When Zr3Si (P42/n, No. 86) is calculated with DFT-r2SCAN, the Zr RMS displacement per axis at 0 K is 0.038 Å and the Si RMS displacement per axis at 0 K is 0.048 Å.